Calculated properties

## aqueous conversion of [Zr(C5H7O2)2(H2O)4]²⁺ (square antiprismatic, singlet, ligand bound by 4 carbonyl O) to [Zr(C5H7O2)2(H2O)3]²⁺ (capped trigonal prismatic, singlet, ligand bound by 4 carbonyl O), balanced by liquid water; ligand, in any protonation state: acetylacetonate
PBE0-D3(BJ)/SMD//B3LYP-D4 with no outer waters results
remark: not checked against measurements
standard Gibbs energy difference (products − reactants) at 25 °C: 4.2 kJ/mol

## amorphous indium zinc oxide with an atomic In:Zn ratio of 2:1, O atom (bonded to 2 In and 2 Zn; 3.21 Å from the defect) at an O vacancy holding one H (charge -1; as H on metal; the missing O was bonded to 3 In; nearest metals In at 1.9 Å, In at 2.0 Å, In at 2.7 Å, Zn at 3.0 Å and Zn at 3.1 Å)
HSE06 on r2SCAN geometries results
remark: such values missed their lab check; a learned potential made the glass; it may ionize in a larger cell; metals trap two of the electrons, and in HSE06 such forms are almost never as stable as charge +1
oxygen-17 quadrupolar coupling C_Q: -3.28 MHz

## SiCl4* ⟶ SiCl3* + Cl* on a 10.1 nm⁻² Pt-precovered, Si-terminated PtSi(011) surface (b < a < c), 1.58 nm² cell
RPBE//rev-vdW-DF2 results
remark: it binds differently on the clean surface
difference in gas-referenced transition-state energy between the covered and clean surfaces (covered − clean): -0.31 eV

## CH3CH(CH2)CH3 dissociation step Al(CH3CH(CH2)CH3)3* → Al(CH3CH(CH2)CH3)2* + CH3CH(CH2)CH3* on Al/Sc-terminated Al3Sc(111), Cl precoverage 6.9 nm⁻², 2.03 nm² cell
r2SCAN+rVV10//rev-vdW-DF2 results
remark: the same calculation in rev-vdW-DF2 missed its lab check on clean surfaces' barriers; the layer rearranges into a higher form than its reference, and a lower one may exist; any barrier to entering the layer is left out
apparent activation energy relative to the gas-phase reactant: 0.02 eV

## Li/In co-doped rocksalt ZnO with 25% Li and 25% In on the cation sites, stress-free, one quasi-random Zn24Li12In12O48 cell
HSE06 on r2SCAN+rVV10 geometries results
remark: the same calculation in r2SCAN+rVV10 missed its lab check
relative energy with respect to the wurtzite phase: 18.4 meV per formula unit

## Mg/Mo co-doped rocksalt AlN with 6.25% Mg and 2.08% Mo on the cation sites, stress-free, one quasi-random Al44Mg3MoN48 cell
r2SCAN+rVV10 results
remark: the same calculation in HSE06 missed its lab check
calculated energy gap (counting any defect levels): 1.02 eV

## O dangling bond (backed by three Hf) with Cl in place of the O near the interface of amorphous HfO2 on monolayer MoS2, 1.5 Å into the amorphous HfO2 from interface 2
HISS results
remark: one site in one model; not checked against measurements
passivation reaction energy (negative if exothermic) exchanging atoms with Cl2 molecules and O2 molecules (Fermi level at mid-gap of monolayer MoS2): -0.26 eV

## alpha-Al2O3 [R-3c], Cl on O's site next to Ge on Al's site, charge -2
r2SCAN meta-GGA results
average net Bader charge of 2 oxygen atoms at a distance of 5.6 Å from the defect centre: -1.67 e

## reaction Co(CH3N(CH2)CH2CH2N(CH3)CH3)* → Co* + CH3N(CH2)CH2CH2N(CH3)CH3* on Al/Co-terminated CoAl(110) precovered with 2.2 I per nm², 0.91 nm² cell
optB88-vdW//rev-vdW-DF2 results
remark: the same calculation in rev-vdW-DF2 missed its lab check on clean surfaces' barriers; the barrier may be too high, as the path starts above the reactants' lowest state; only an estimate, as no saddle converged; the clean surface's value is doubtful
difference in gas-referenced transition-state energy between the covered and clean surfaces (covered − clean): 0.09 eV

## SiH3CH3 on Si-terminated tetragonal MoSi2(112) in the presence of preadsorbed fluorine (16.9 × 10¹⁴ atoms/cm²), 1.24 nm² cell
r2SCAN+rVV10//rev-vdW-DF2 results
remark: the same calculation in rev-vdW-DF2 missed its lab check on clean surfaces; the surface itself rearranges; the layer has a lower arrangement that the search missed; may include a further rebuilding of the surface
E_ads (negative if bound): -0.24 eV
shift in adsorption energy vs. the clean surface (positive if weaker): 0.07 eV

## the aqueous cleavage of the Ga-N bond of Ga(OH)F(H2O)-NHGa(OH)2(H2O) (a cluster model of GaN) by HCl, 3 further explicit waters, etchant at 1 mol/L, its parts already together, a path on which the metal first binds the new group
ωB97M-V/C-PCM//B3LYP-D4 results
remark: this method missed its lab check; the metal has fewer neighbors than in many solids, so may react far more easily than its film; the metal may hold too few waters; ωB97M-V's barriers on metals are below measured ones; forms with a further bridge, which can be much lower, were left out
maximum Gibbs energy rise from the reactants or any minimum to a later transition state at 25 °C: 46.9 kJ/mol
lg(k/s⁻¹) per bond from Eyring theory at 25 °C and c(preassociated etchant) = 1 mol/L: 4.6

## gas-phase ligand-exchange TS for BBr3 + GeH4 → BHBr2 + GeH3Br, singlet path
ωB97X-D3(BJ) results
distance between the B and Br atoms of the bond being broken: 2.07 Å
MBO of the breaking B–Br bond: 0.94
distance between the Ge and H atoms of the bond being broken: 1.94 Å
MBO of the breaking Ge–H bond: 0.25
r(B–H) for the bond being formed: 1.24 Å
BO_Mayer(B–H) of the forming bond: 0.69

## bare 4H-SiC(11-20), surface Si atom (bonded to H and 3 C; level with the adsorbate-free surface's top heavy atom) beside reacted PH3 (split into PH2 (on C) and H (on Si)), coverage 0.93 per nm²
HSE06 ΔSCF on r2SCAN+rVV10 geometries results
remark: its lab check passed, but had no case like this; other products may be lower
Si 2p3/2 core-level binding energy (CLBE, from the surface's pre-adsorption vacuum level, aligned to one measured peak): 105.40 eV
silicon 2p3/2 core-electron binding energy shift (ΔCEBE) from the same level in the substrate: -0.16 eV

## wurtzite GaN [P6_3mc], Be dopant on a Ga site next to an In dopant on a Ga site (Be_{Ga}–In_{Ga}), charge 0, spin 1/2, about C1 symmetry, nucleus: N with 4 Ga at 1.95 Å, 2.99 Å from the atom with the most spin
HSE06 hybrid DFT results
p contribution to the site's PAW-sphere spin magnetisation: 0.033 electrons

## polar orthorhombic (Pca21) Hf0.5Zr0.5O2 with Sn on 6.25% of the cation sites, (001) film at -2% biaxial strain, one quasi-random Hf15Zr15Sn2O64 cell, uniform polarization reversal with oxygen crossing the cation planes, through Pbcm
HSE06 on r2SCAN+rVV10 geometries results
remark: not checked against measurements
polarization switching barrier: 166.2 meV per formula unit

## m-HfO2, C in an interstitial position (C_{i}), neutral, 1e20 defects/cm³, averaged over directions
r2SCAN + T-matrix and Boltzmann transport results
remark: this method missed its lab check; the host's anharmonic force constants fit less well than usual; its structure depends on the supercell's size
LTC at 300 K with the defect modelled as massless and altering only the interatomic force constants: 11.4 W/mK

## a Si dangling bond (backed by two C and one N) with added S near the interface of nitrided SiO2 on 4H-SiC(11-20), 0.7 Å into the 4H-SiC from interface 2
HSE06 hybrid DFT results
remark: one site in one model; this method missed its lab check
isotropic part of the 33S hyperfine tensor at the atom with the largest spin, charge state +1: 12.5 MHz

## w-AlN, Ga dopant on an Al site next to a Ti dopant on an Al site (Ga_{Al}–Ti_{Al}), charge 0, spin 1/2, about C1 symmetry, nucleus: Ti with 4 N at 1.96 to 2.05 Å, part of the defect and with the most spin
PBEsol on HSE06 geometries results
spin density integrated over the atom's Voronoi cell: 0.788 electrons

## free-standing ZrO2 slab (parent phase: antipolar orthorhombic Pbca, orientation: (001), cation layers: 6), indexed on a 10.1 × 5.3 × 5.1 Å cell, bare, doped with 2 La for Zr and 1 O vacancy per 53 Å² cell, dopants in the second cation layer
one-shot HSE06 on r2SCAN+rVV10 orbitals and geometries results
remark: not checked against measurements
La dissolution energy from hexagonal-phase La2O3, with monoclinic ZrO2 as by-product: -0.454 eV per La

## amorphous GeS2, reaction S-S + H2O → S-OH + H-S of one molecule with one S-S bond, at one 2.06 Å bond picked for a low transition state, with the attacked S bonded to 1 S and 1 Ge, and the leaving S to 1 S and 1 Ge at an angle of 106° to the bond
transition-state theory on r2SCAN+rVV10 results
remark: not checked against measurements; a learned potential made the glass; other bonds change too; no tunnelling or back reaction
pre-exponential factor including the ZPE term at 25 °C (log10 of the value in s⁻¹): 13.4
log10 rate coefficient (s⁻¹, molecule already at the bond, 400 °C): -2.6
log₁₀ k_eff (effective rate per bond in s⁻¹, equilibrium with 1 bar gas, 400 °C): -8.2
pre-exponential factor including the ZPE term at 400 °C (log10 of the value in s⁻¹): 13.4
log10 rate coefficient (s⁻¹, molecule already at the bond, 900 °C): 4.2
log₁₀ k_eff (effective rate per bond in s⁻¹, equilibrium with 1 bar gas, 900 °C): -2.0

## amorphous In-Ga-Zn oxide (In:Ga:Zn = 1:2:1), In atom (with a share of the trapped electrons; neighbours O at 2.06, 2.14, 2.26 and 2.35 Å; nearest metal Ga at 2.60 Å; 3.8 Å from the defect) at interstitial H (charge -1; as a hydroxyl; nearest metals Zn at 2.3 Å, Zn at 2.4 Å, Zn at 2.6 Å, Ga at 2.8 Å and Ga at 3.5 Å)
r2SCAN meta-GGA results
remark: such values missed their lab check, which had only other elements; a learned potential made the glass; metals trap two of the electrons, and in HSE06 such forms are almost never as stable as charge +1; includes a lasting rearrangement of the glass
C_Q(¹¹⁵In): -364 MHz
EFG asymmetry parameter η: 0.61

## reaction (CH3)2NNH2* → N(CH3)2* + NH2* on Rh(111) precovered with 1.3 hfac per nm², 1.57 nm² cell, hfac: hexafluoroacetylacetonate
harmonic transition-state theory on optB88-vdW//rev-vdW-DF2 results
remark: the same calculation in rev-vdW-DF2 missed its lab check on clean surfaces' barriers; may be too fast, as any rise to the separated fragments isn't counted
log10(kf/s⁻¹) at 200 °C: 9.3
log10(kf/s⁻¹) at 300 °C: 10.1
log10(kf/s⁻¹) at 400 °C: 10.8

## Na2Si2O5 in the amorphous state, reaction Na-O + NH3 → Na-NH2 + H-O of one molecule with one Na-O bond, at one 2.33 Å bond picked as typical, with the attacked Na bonded to 5 O, and the leaving O to 1 Si and 3 Na at angles of 94°, 101° and 113° to the bond
r2SCAN on r2SCAN+rVV10 geometries results
remark: the same calculation in r2SCAN+rVV10 missed its lab check on reaction energies; a learned potential made the glass; other bonds change too; the search is unsure in glasses with a metal; the attacked bond doesn't fully break
ΔEr with respect to the isolated gas molecule and the empty glass host (exothermic if < 0): 1.87 eV

## Si(111) with a single hydrogen atom chemisorbed on each first-layer silicon atom, etch step (*Si)2SiBr2 → the surface without it + SiBr2(g) (SiBr2 leaving; once the site has reacted with 1 HBr), 1.15 nm² cell
rev-vdW-DF2//r2SCAN+rVV10 results
remark: r2SCAN+rVV10 missed its lab check on desorption
reaction energy ΔE with the products at infinite separation: 2.70 eV
energy required to desorb the volatile reaction product: 0.61 eV